According to transition-state theory on HSE06-D3(BJ)//r²SCAN+rVV10, tetraisopropoxohafnium adsorbed on a full inhibitor layer of acetylacetone (enol) (bound by Hacac + NH2* → C5H7O2* + NH3; 3.4 per nm²) on a-Si$_{3}$N$_{4}$ surface bearing 4.3 NH$_{2}$ groups and 4.3 NH groups per nm² (1.16 nm² supercell) (remark: not checked against measurements; crowded by its periodic images; one patch of a glass that a learned potential made; the slab has a lower form; with estimated vibrations) has a Arrhenius activation energy of molecular desorption (250 °C) of 1.29 eV, a log10 of the rate constant of molecular desorption in s⁻¹ (150 °C) of 7.8, a log10 of the rate constant of molecular desorption in s⁻¹ (250 °C) of 10.8 and a log10 of the rate constant of molecular desorption in s⁻¹ (350 °C) of 12.8.
According to transition-state theory on HSE06-D3(BJ)//r²SCAN+rVV10, BCl3 adsorbed on a-HfO$_{2}$ slab with 6.7 surface OH per nm² (1.19 nm² supercell) (remark: not checked against measurements; includes a surface proton's move; one patch of a glass that a learned potential made) has a Arrhenius activation energy of molecular desorption (250 °C) of 2.32 eV, a log10 of the rate constant of molecular desorption in s⁻¹ (150 °C) of -10.3, a log10 of the rate constant of molecular desorption in s⁻¹ (250 °C) of -5.0, a log10 of the rate constant of molecular desorption in s⁻¹ (350 °C) of -1.4 and a log10 of the rate constant of molecular desorption in s⁻¹ (450 °C) of 1.1.